{"compound": "ordered Hf₀.₅Zr₀.₅O₂", "space_group": "Pc", "system": "N_{O}-Ga_{Hf} pair, ordered phase of the alloy, minimum-energy defect configuration at each q", "method": "DD-r2SCAN", "remark": "not checked against measurements", "relaxation volume at charge -2, Fermi level at the top of the valence band [Å^3]": 2.8, "defect relaxation volume in charge state -2 at EF = E_CBM [Å^3]": -1.5, "sensitivity of the defect formation energy to biaxial tensile strain in the (001) plane, charge state -2, electron chemical potential at the VBM [meV/%]": -7, "∂E_form/∂ε for [100] uniaxial loading with free lateral relaxation, tensile strain positive, charge -2, Fermi energy at the VBM [meV/%]": 39}
{"compound": "corundum (alumina)", "system": "Ga_{Al}-Ga_{Al} pair, charge +1, spin 1/2, about C1 symmetry, nucleus: O with 3 Al at 1.85 to 2.01 Å and 1 Ga at 1.89 Å, 2.89 Å from the atom with the most spin", "method": "r2SCAN on HSE06 geometries", "oxygen-17 quadrupole coupling constant (QCC) [MHz]": -2.97, "integrated spin magnetization in the atom's Voronoi volume [electrons]": 0.026}
{"compound": "pristine Ir(111)", "system": "band of the in-plane vibration of H bonded to three Ir (the 3rd highest in wavenumber of 3 such; one mode per cell) at the reacting site after the step SiH3* → SiH2* + H* (earlier: SiH4 dissociates at its bond to H), simulation cell of 1.0 nm²", "method": "rev-vdW-DF2", "remark": "such values missed their lab check in r2SCAN+rVV10; one H had left the Si atom beforehand, which the equation doesn't show; the product may have lower forms", "harmonic frequency ω [cm⁻¹]": 341}
{"compound": "W on Si's site near the interface of SiO2 on Si3N4", "system": "1.2 Å into the amorphous SiO2 from interface 2, at a site bonded to 1 N + 3 O", "method": "HSE06", "remark": "one site in one model; this method missed its lab check", "(+1/0) charge transition level above the VBM of amorphous Si₃N₄ [eV]": 1.77, "EC − Et (+1/0, a-Si₃N₄) [eV]": 2.68, "(+1/0) charge transition level above the VBM of amorphous SiO₂ [eV]": 4.10, "EC − Et (+1/0, a-SiO₂) [eV]": 3.37}
{"compound": "amorphous In-Zn oxide (In:Zn = 2:1)", "system": "O atom (neighbours Zn at 1.99 Å (which has 4 O), In at 2.09 Å (6 O), In at 2.11 Å (4 O), In at 2.22 Å (6 O); 3.51 Å from the defect) at an O vacancy (charge 0; the missing O was bonded to 3 In; nearest metals In at 1.7 Å, In at 2.1 Å, In at 3.4 Å, In at 3.6 Å and In at 3.8 Å)", "method": "LAK on r2SCAN geometries", "remark": "such values missed their lab check; a learned potential made the glass; it may ionize in a larger cell", "¹⁷O quadrupole coupling C_Q (eQV_zz/h) [MHz]": 3.00, "quadrupolar asymmetry": 0.63}
{"compound": "clean AlN (101̄0)", "system": "reaction Ga(CH3)3(g) → Ga(CH3)2* + CH3* (dissociative adsorption; Ga(CH3)2 goes to the N atom and CH3 to the Al atom) at two top atoms that face each other across a trough (bare Al and bare N), surface supercell of 1.23 nm²", "method": "RPBE//r2SCAN+rVV10", "remark": "r2SCAN+rVV10 missed its lab check on barriers; a higher saddle may lie on the way; the saddle covers only a later part of the step; the saddle covers only part of the step; the saddle may be that of another motion", "reverse barrier [eV]": 0.45}
{"compound": "interstitial C at the coincidence interface of NiAl(110) with N-terminated wurtzite AlN(0001̄)", "system": "solute at its lowest-energy site, one per 0.93 nm², with AlN strained 3.7% and -2.7% to fit a 8:11 surface-cell match at 12.4° rotation", "method": "r2SCAN", "remark": "an idealized interface, with no sites tried inside the AlN", "distance from the C solute to the nearest Ni atom [angstrom]": 1.83, "distance from the C solute to the nearest Al atom [angstrom]": 2.09, "Q_Bader(C solute) [e]": -1.19, "Voronoi volume VV of solute C [Å^3]": 10.2}
{"compound": "individual Ne atom on a defect-free, free-standing trigonal prismatic (1H) MoTe₂ monolayer", "method": "transition-state theory on HSE06-D3(BJ) on r2SCAN+rVV10 geometries", "remark": "not checked against measurements; rough, by a factor of ten or more; no tunnelling", "log10 of the permeation rate per pore in s⁻¹ from the gas at 1 bar and 25 °C": -91.5, "log10 of the permeation rate per pore in s⁻¹ from the gas at 1 bar and 400 °C": -37.1}
{"compound": "amorphous GaZnO_x (Ga/Zn = 1/5)", "system": "H atom (neighbours Zn at 1.69 Å (which has 3 O), Zn at 2.02 Å (4 O); nearest O at 2.61 and 2.69 Å) at interstitial H (charge -1; as H on metal; nearest metals Zn at 1.7 Å, Zn at 2.0 Å, Zn at 2.4 Å, Zn at 2.5 Å and Zn at 2.9 Å)", "method": "HSE06 on r2SCAN geometries", "remark": "such values missed their lab check, which had only other elements; a learned potential made the glass; usually not the lowest form at this charge", "²H quadrupole coupling constant C_Q [MHz]": 0.041, "quadrupolar asymmetry": 0.11}
{"compound": "inward migration of O at the mixed Mo/Si-terminated (110) surface of tetragonal MoSi₂", "system": "O coverage 5.6 nm⁻² (3 per cell), least strongly bound atom, lowest-energy subsurface site at depth ≤ 2.15 Å → lowest-energy site at depth 2.15–4.3 Å, others stay on the surface", "method": "rev-vdW-DF2", "remark": "not checked against measurements; metastable, as a structure with another adatom moved lies lower", "overall barrier height excluding zero-point energy [eV]": 2.82, "ΔZPE‡ [eV]": -0.03, "pre-exponential factor at 300 °C [s⁻¹]": 7.7e+12}
{"compound": "alpha-quartz SiO2", "space_group": "P3221", "system": "Al on Si's site next to Ga on Si's site, charge -1, spin 1/2, about C1 symmetry, nucleus: Al with 4 O at 1.70 to 1.82 Å, part of the defect, 1.82 Å from the atom with the most spin", "method": "DD-PBE0 on HSE06 geometries", "remark": "the isotropic part lacks core polarization", "isotropic ²⁷Al HFCC [MHz]": -25.0, "axial part b of the aluminum-27 hyperfine interaction (A∥ = A_iso + 2b) [MHz]": 1.21}
{"compound": "polar orthorhombic (Pca21) HfO2 with Al on 3.12% of the cation sites and P on 3.12% of the cation sites", "system": "stress-free, one quasi-random Hf30AlPO64 cell, uniform polarization reversal through the tetragonal structure", "method": "LDA", "remark": "not checked against measurements; a more distorted form of the stress-free polar phase is lower; the tetragonal structure is distorted", "polarization switching barrier [meV per formula unit]": 48.0, "total energy change on polarization reversal with the dopant configuration frozen [meV per formula unit]": -5.5, "c-axis spontaneous polarization, half the polarization change on switching [μC/cm²]": 49.0}